## CuMg30VO32 in Pmmm
r2SCAN+U results
electron mass (along c): 6.0 m_e

## K4La3CeS8 in R-3m, no. 166
r2SCAN+rVV10 results
electron mass (in the ab plane): 1.8 m_e
electron mass (along c): 1.4 m_e

## Rb2KNbOF5 in I4mm, no. 107
DFT (r2SCAN) results
electron mass (in the ab plane): 14 m_e
electron mass (along c): 4.8 m_e

## KClF4 in I4/mcm
DFT (r2SCAN) results
electron mass (in the ab plane): 2.0 m_e
electron mass (along c): 1.8 m_e

## BaSrMnS3 in Pnma, no. 62
r2SCAN+rVV10 results
electron mass (along b): 0.46 m_e
electron mass (along a): 0.87 m_e
electron mass (along c): 1.0 m_e

## RbCuMnSe2 in I-4m2
DFT (r2SCAN) results
electron mass (in the ab plane): 0.32 m_e
electron mass (along c): 0.30 m_e

## Pb2BrF3 in C2/m, no. 12
DFT (r2SCAN) results
electron mass (along b): 0.50 m_e
electron mass (at 6° from the normal to the ab plane): 0.70 m_e
electron mass (at 6° from a): 1.1 m_e

## Rb5BiO4F2 in Amm2, no. 38
r2SCAN+rVV10 results
electron mass (along b): 0.81 m_e
electron mass (along c): 0.86 m_e
electron mass (along a): 1.1 m_e

## RbTlPtF6 in P312, no. 149
DFT (r2SCAN) results
electron mass (in the ab plane): 6.6 m_e
electron mass (along c): 3.0 m_e

## Hg2Sn3S8 in C2/m, no. 12
r2SCAN+rVV10 results
electron mass (at 13° from the normal to the bc plane): 0.16 m_e
electron mass (across that direction): 0.14 m_e

## U2H2BrCl3 in P3m1
r2SCAN+rVV10 results
electron mass (in the ab plane): 11 m_e
electron mass (along c): 30 m_e

## Rb2ZnBr4 in P21/c
r2SCAN+rVV10 results
electron mass (at 25° from the normal to the ab plane): 0.40 m_e
electron mass (across that direction): 0.38 m_e

## KAgS2O7 in P-1, no. 2
DFT (r2SCAN) results
electron mass (at 3° from a): 0.47 m_e
electron mass (at 10° from b): 0.63 m_e
electron mass (normal to the ab plane): 1.1 m_e

## K2ZnPd2O6 in C2/m
DFT (r2SCAN) results
electron mass (at 19° from [10−1]): 1.4 m_e
electron mass (along b): 1.9 m_e
electron mass (at 8° from [101]): 7.5 m_e

## MnGeO2 in P21, no. 4
r2SCAN+U+rVV10 results
electron mass (at 2° from a): 0.32 m_e
electron mass (at 2° from the normal to the ab plane): 2.3 m_e
electron mass (along b): 2.5 m_e

## CrF5 in C2/c, no. 15
r2SCAN+U+rVV10 results
electron mass (at 19° from [10−1]): 7.5 m_e
electron mass (at 2° from [101]): 15 m_e
electron mass (along b): 33 m_e